## wurtzite AlN with Nd on 33.3% of the cation sites, stress-free, one quasi-random Al32Nd16N48 cell
PBEsol results
static dielectric constant in the c-plane, strain-clamped: 13.14
low-frequency dielectric constant for E ∥ c, clamped cell: 15.88

## alpha-As₂Te₃ (C2/m, No. 12), Sb incorporated on the As sublattice, Wyckoff position 4i, 3-fold coordinated by Te, average bond length 2.67 Å
r2SCAN+rVV10 results
Bader charge of the Sb atom in charge state 0: 0.52 e

## amorphous SiO₂ surface with an OH density of 4.1 nm⁻², etch step (*O)SiF3 + HF(g) → *OH + SiF4(g) (HF breaking the last Si-O back bond; once the site has reacted with 2 HF), initial bond lengths at one Si site: Si–F 1.57, 1.57, 1.57 Å, Si–O 1.59 Å, cell area 1.45 nm²
r2SCAN+rVV10 results
remark: one patch of a glass that a learned potential made; one site of one small amorphous model; the surface is metastable, as it has a lower form
length of the newly formed O-H bond in the product: 0.96 Å

## gas-phase dissociative electron attachment e⁻ + Ru(allyl)I(CO)2 → Ru(allyl)(CO)2⁻ + I
r2SCAN-D4//ωB97X-D3(BJ) results
remark: not checked against measurements
thermodynamic threshold energy at 0 K: 0.43 eV

## fcc Cu(001) / Al-terminated CsCl-type RuAl(001) junction, bottom-up sequence, lattice matching 13:10 (surface cells), largest strain 1.7%, in-plane rotation of close-packed rows 15° per successive crystal
RPBE results
remark: the same calculation in r2SCAN missed its lab check; an idealized interface
W_a for RuAl over Cu: 1.79 J m-2

## reaction of SiH₃-Br with aqueous H₃O⁺ that breaks the Si-Br bond by acid hydrolysis, extra explicit waters: 3, etchant: 1 M, mechanism: associative
r2SCAN-D4/SMD//B3LYP-D4 results
remark: this method missed its lab check; probably too high, as the hydronium must stay beside the bond
ΔG_RC relative to isolated reactants (T = 25 °C): 32.9 kJ mol⁻¹
ΔG(separated reactants → intermediate adduct) at 25 °C: 42.8 kJ mol⁻¹
Gibbs free energy ΔG at 25 °C of the second transition state, in which the Si–Br bond breaks and H is transferred, referenced to infinitely separated reactants: 45.7 kJ mol⁻¹
free energy of the product complex with respect to the isolated reactants at 25 °C: 28.0 kJ mol⁻¹

## clean Ru(0001) surface, surface Ru atom (bonded to 9 Ru, and to C of the adsorbate; 0.1 Å above the adsorbate-free surface's top heavy atom; one of 2 alike) beside the adsorbed product of the step Co(C5H5)(CO)* → Co(C5H5)* + CO* (earlier: CoCp(CO)2 dissociates at its bond to CO), at a coverage of 0.99/nm²
RPBE ΔSCF on r2SCAN+rVV10 geometries results
remark: its lab check passed, but had no case like this; not fully relaxed in its magnetic state; may be in another magnetic state; the product may have lower forms
Ru 3d5/2 core-level binding energy (CLBE, Fermi-level reference, aligned to one measured peak): 279.93 eV
Ru 3d5/2 BE shift from the substrate signal: -0.07 eV

## the aqueous cleavage of the Si-Si bond of Si(OH)-Si under the dimer of a nine-atom cage cut from Si(100) and capped with H (a cluster model of silicon) by OH⁻, 3 further explicit waters, etchant at 1 mol/L, associative path
ωB97M-V/SMD//B3LYP-D4 results
remark: this method missed its lab check
Δ‡G at 25 °C (greatest increase from the reactants or any preceding local minimum): 51.8 kJ mol⁻¹
log10(k_Eyring/s⁻¹) per bond at 25 °C with 1 mol/L etchant: 3.7
base-10 logarithm of the second-order rate constant per bond in L/(mol·s) from the Eyring equation at 25 °C and infinite dilution: 6.8

## RuAl (Pm-3m), Ru vacancy
r2SCAN + dilute-defect thermodynamics with r2SCAN vibrations results
remark: this method missed its lab check on diffusion in compounds; uses lower magnetic states in which it wasn't relaxed
log10 of the equilibrium defect concentration per lattice site at 400 °C in the stoichiometric crystal: -10.9
log10 c_eq (per lattice site) at 400 °C, Al-rich by 0.2 at.%: -8.9
log10 c_eq (per lattice site) at 400 °C, Ru-rich by 0.2 at.%: -12.8

## the reaction Al(C2H5)* + H* → Al* + C2H6* on Al-terminated Al3Ta(110)
RPBE//rev-vdW-DF2 results
remark: a lower minimum lies just before the saddle
barrier height from the separately adsorbed reactants: 1.30 eV

## cubic Cu (Fm3̄m, No. 225), substitutional Y
RPBE + defect scattering theory results
dρ_0/dc (c → 0): 7.89 μΩ cm per at.%

## HF adsorbed on Ir(211) with an N precoverage of 3.7 nm⁻², cell cross-section 1.09 nm^2
rev-vdW-DF2 results
remark: this method missed its lab check on clean surfaces
surface binding energy of the adsorbate, E_b (negative if bound): -0.31 eV
change in adsorption energy relative to the clean surface (positive = weaker binding): -0.03 eV

## gaseous MoO(NMe2)2, name: bis(dimethylamido)oxomolybdenum
ωB97M-V//ωB97X-D3(BJ) results
weight of Mo-centered 4d orbitals in the relaxed anion's excess-electron orbital: 68 %
weight of Mo-centered 5s orbitals in the relaxed anion's excess-electron orbital: 25 %
root-mean-square orbital radius r_rms of the excess electron (relaxed anion): 1.7 Å

## O-site N dopant in amorphous InGaZnO (In/Ga/Zn = 4/2/3), O site, originally CN = 3 with r(O–In) = 2.05, 2.10, 2.11 Å, E_C − E_F = 0, w.r.t. ½N₂ and ½O₂
HISS results
remark: a learned potential made the glass; not checked against measurements, and a related check on crystals missed; a single hole may be bound too weakly; one site in one model
defect formation energy, q = 0: 4.55 eV

## a free-standing (011) film of 8 cation layers cut from polar orthorhombic (Pca21) ZrO2, polar axis c, with 3 HF taken up on each face per 38 Å² cell
r2SCAN+rVV10 results
remark: not checked against measurements
effective CN in cation plane 7, counted from the surface toward which the polarization points: 6.6
effective CN in cation plane 8, counted from the surface toward which the polarization points: 6.4

## wurtzite-type GaN with beryllium substituted on 8.33% and silicon on 8.33% of the cation sites, cell and ions relaxed to zero stress, one Ga₄₀Be₄Si₄N₄₈ SQS cell, single ferroelectric domain
HSE06 results
remark: not checked against measurements
e33 piezoelectric coefficient: 0.61 C/m²
e31 piezoelectric coefficient: -0.39 C/m²
e15 piezoelectric coefficient: -0.24 C/m²
clamped-film piezoelectric coefficient e31,f: -0.53 C/m²

## Ge(110) surface with its remaining dangling bonds terminated by H, reaction Br* + H* → HBr(g) (recombinative desorption) at two bonded surface atoms (Ge-Br and Sn-H), periodic surface cell, 1.36 nm²
HSE06-D3(BJ)//r2SCAN+rVV10 with a ωB97M-V cluster correction results
remark: r2SCAN+rVV10 missed its lab check on barriers
energy barrier: 2.01 eV
activation energy of the reverse reaction starting from the adsorbed products: 0.39 eV
max(E_j − E_i) over all states i and later states j of the reaction path, including the desorbed state: 2.01 eV

## the gas-phase ion-pair formation e⁻ + In(OAc)2 → In(OAc)⁺ + OAc⁻ + e⁻
PBE0-D3(BJ)//ωB97X-D3(BJ) results
remark: not checked against measurements
thermodynamic threshold energy at 0 K: 7.65 eV

## thallium-doped R3m InGaZnO₄ with a dopant concentration of 1.4×10²¹ cm⁻³ (11.1% of the indium sites), crystal with separate Ga and Zn layers, neutral dopants in a periodic supercell, undoped r2SCAN lattice parameters, without SOC
HSE06 on r2SCAN geometries results
remark: not checked against measurements
electron–dopant scattering potential (rms matrix element × cell volume) for states 0.73 Å⁻¹ apart and 1.51 eV from the band edge: 130 eV Å³

## silicon (100)-(2×1) with a single chlorine on each dimer atom, etch step (*O)2(*SiCl)SiCl + HCl(g) → (*O)2SiCl2 + *SiHCl (HCl breaking the Si-Si dimer bond; O inserted in two of its back bonds), 1.18 nm^2 surface supercell
rev-vdW-DF2//r2SCAN+rVV10 results
remark: r2SCAN+rVV10 missed its lab check on barriers
E(TS) − E(adsorbed state): 1.68 eV
transition-state energy vs. reactants at infinite separation: 1.56 eV
activation barrier in the reverse direction: 2.19 eV
highest overall barrier between any state and a later state on the energy profile: 1.68 eV

## near-interface trivalent silicon (two Si back bonds, one O back bond), SiO₂ on Si(001), 1.2 Å into the Si from interface 1, total charge 0, reaction: Si• + H2 → Si-H + H
RPBE results
remark: one path at one site in one model; the released atom ends up bonded, not free; the same calculation in HSE06 missed its lab check
forward reaction barrier: 0.91 eV
energy of the transition state relative to the final state: 1.14 eV
ΔE_rxn: -0.22 eV

## cation-codoped polar orthorhombic ZrO₂ containing Lu (6.25% of cation sites) and Ta (6.25% of cation sites), no applied stress, Zr₂₈Lu₂Ta₂O₆₄ quasirandom supercell (one configuration), homogeneous reversal via polar-spacer layer interchange
r2SCAN results
remark: not checked against measurements
reaction energy of polarization switching, E_final − E_initial, without dopant rearrangement: -1.3 meV per formula unit
P_sp (half the switching charge along c): 51.6 μC cm⁻²

## β-ZrF4(-111), reaction Zr* + F* + Zn(C2H5)2(g) → Zr(C2H5)* + ZnF(C2H5)(g) at a top Zr atom (originally bonded to 6 F), 1.80 nm² cell
r2SCAN+rVV10 results
remark: not checked against measurements
reaction energy ΔE for taking up the ligand: 1.04 eV

## h-BN (P6₃/mmc, No. 194), boron–nitrogen divacancy, at the measured lattice, charge -1, spin 1/2, about C2v symmetry, nucleus: B with 3 N at 1.44 to 1.47 Å, 3.81 Å from the atom with the most spin, mean of 2 alike
HSE06 results
C_Q(¹¹B): 3.66 MHz
η: 0.11
spin density integrated over the atom's Voronoi cell: 0.004 electrons
integrated s spin density inside the atomic PAW sphere: 0.001 electrons
l = 1 component of the spin population in the atom's PAW sphere: 0.002 electrons

## hexagonal SiC (P6₃mc, No. 186), P on C's site at the quadruple Shockley stacking fault (4,4) on (0001), 4H polytype, Zhdanov symbol read towards the Si-terminated face, charge state q = +1
r2SCAN (VASP) results
remark: not checked against measurements; uncertain by about 0.01 eV from the potential step across the fault
energy change on moving the guest from a bulk cubic site on its lower-energy side of the polar fault to the site nearest the fault plane (negative if bound): 0.143 eV
energy change on moving the guest from a bulk cubic site on its lower-energy side of the polar fault to the lowest-energy site near the fault (negative if bound): 0.098 eV

## Al(C2H5)I2 adsorbed on Al-terminated Al3Ti(110)
detailed balance with unit sticking on r2SCAN+rVV10//rev-vdW-DF2 results
remark: the same calculation in rev-vdW-DF2 missed its lab check on binding energies
log10(k_des/s⁻¹) at 200 °C: -4.2
log10(k_des/s⁻¹) at 300 °C: -0.4
log10(k_des/s⁻¹) at 400 °C: 2.3

## an isolated pair of neutral Ne and Na atoms, lowest electronic state found, spin-unrestricted
scalar-relativistic MP2 results
remark: unlike r2SCAN's
number of unpaired electrons (n_α − n_β) at r = 0.1 Å: 1
number of unpaired electrons (n_α − n_β) at r = 0.5 Å: 1

## the (211) twin boundary in rutile SnO2
r2SCAN results
nearest-neighbour O–O distance: 2.53 Å
minimum O-Sn distance: 1.92 Å
nearest-neighbour Sn–Sn distance: 3.18 Å

## clean W-terminated WC(0001) surface with an adsorbed Ru_4 cluster, lowest-energy isomer identified, without surface reaction
RPBE results
remark: the same calculation in r2SCAN+rVV10 missed its lab check; a larger cell may hold a lower, longer shape
E_b/n relative to isolated adatoms (positive = attractive): 0.14 eV
E_detach (one atom to an isolated adatom): 0.14 eV
per-atom energy with the bulk metal as zero: 0.29 eV
per-atom atomization energy of the supported cluster, to free atoms and the bare surface: 5.68 eV
fragmentation energy into adsorbed clusters of 2 and 2 atoms: 0.28 eV

## gaseous SiH2(NEt2), name: (diethylamido)dihydridosilicon
B2GP-PLYP-D3(BJ)//ωB97X-D3(BJ) results
remark: not checked against measurements
first vertical ionization energy: 6.79 eV
adiabatic ionization energy (AIE): 6.04 eV
VEA: 0.25 eV
adiabatic electron affinity EA_ad: 0.98 eV
anion vertical detachment energy: 1.82 eV

## p-OSG (SiCOH) with 2 CH3 per 3 Si (cell composition Si₂₇C₁₈O₄₅H₅₄), reaction Si-O + HBr → Si-Br + H-O of one molecule with one Si-O bond, single site chosen for a low-energy transition state: bond length 1.64 Å, Si under attack with 3 O and 1 C neighbors, departing O with 2 Si neighbors and a bond angle of 128°
r2SCAN+rVV10 results
remark: barely checked against measurements; the glass is a bond-switching model; probably about 0.2 eV too low, to judge by coupled cluster on molecules
barrier height ΔE‡ relative to the infinitely separated molecule and glass: 0.74 eV
activation energy E_a from the lowest-energy pre-reaction state at the bond: 1.08 eV

## gas-phase dissociative ionization e⁻ + SiEtCl3 → SiEtCl2 + Cl⁺ + 2 e⁻
r2SCAN-D4//ωB97X-D3(BJ) results
remark: not checked against measurements
thermodynamic threshold energy at 0 K: 17.71 eV